DFT results

Q: What does rev-vdW-DF2 give for the reaction Al(CH3CH(CH2)CH3)(Me-amd)* → Al(CH3CH(CH2)CH3)* + Me-amd* on Al-terminated NiAl(100) (Me-amd: N,N'-dimethylacetamidinate) (remark: DFT didn't follow the whole path)?
A: The Al–N distance in the transition state, breaking bond is 1.97 Å, the transition-state imaginary-mode wavenumber with immobile slab atoms, sign dropped is 84 cm⁻¹ and the ZPVE correction to the forward barrier height is -0.04 eV.